Computed values

Ca2RhPt3Al4 (space group P-4m2) was studied in r²SCAN, where its formation enthalpy equals -1.08 eV per atom. K3CeBi3S8 (space group R-3m) was studied in r2SCAN+rVV10, where its valence-band separation E_v1 − E_v2 equals 0.00 eV. Within r²SCAN, Sc5ZrAg4 (space group P4/mmm) is found to have a V_zz(Zr) of 3.18 ×10²¹ V/m², an EFG asymmetry (Zr) of 0.00, a size of the Zr NMR quadrupolar coupling C_Q of 13.5 MHz and a Zr NQR frequency ν_NQR (highest line) of 4.06 MHz. LaMn12C6 (space group R-3m) was studied in r²SCAN, where its mean atomic volume equals 10.9 Å3/atom. Sc3Pd4Zn4 (space group Immm) was studied in r²SCAN, where its plasma frequency ω_p equals 3.88 eV, its v_F,rms equals 4.39 ×10⁵ m/s, its ρ_0λ product equals 15.6 ×10⁻¹⁶ Ω m², its minimum plasma energy ħω_p equals 3.65 eV, its maximum plasma frequency equals 4.30 eV and its electrical resistivity times electron mean free path (ρ·λ) for transport along the best axis equals 12.0 ×10⁻¹⁶ Ω m². Ti5Ga2As2 (space group Cmce) was studied in r²SCAN, where its mean atomic volume equals 16.4 Å3/atom. Cu2Zn3 (space group Imma) was studied in r²SCAN, where its real relative permittivity (n² − k²) at 633 nm equals -24 and its Im(ε) at 633 nm equals 12. YMg3Zn (space group P2_1/m) was studied in r²SCAN, where its elastic stiffness C11 equals 85.2 GPa, its elastic stiffness C12 equals 43.6 GPa, its elastic stiffness C13 equals 19.5 GPa, its elastic stiffness C22 equals 51.4 GPa, its elastic stiffness C23 equals 44.3 GPa and its elastic stiffness C33 equals 84.4 GPa.